formula	system	method	remark	In 3d BE shift vs. mean In BE of the defect-free film [eV]
amorphous InGaZnO4	In atom (with a share of the trapped electrons; neighbours O at 2.12, 2.15 and 2.19 Å; nearest metal Zn at 2.63 Å; 3.6 Å from the defect) at interstitial H (charge -1; as a hydroxyl; nearest metals Ga at 2.2 Å, Zn at 2.4 Å, Ga at 2.4 Å, In at 2.9 Å and Ga at 3.0 Å)	HSE06 ΔSCF on r2SCAN geometries	not checked against measurements; a learned potential made the glass; metals trap two of the electrons, and in HSE06 such forms are almost never as stable as charge +1; includes a lasting rearrangement of the glass; without the cell's charged background, about 0.2 eV higher per unit of positive charge	-0.47